When In3BN3P (No. 156) is calculated with MACE-MPA-0 (machine-learned potential), the cell volume per atom is 15.5 Å³/atom.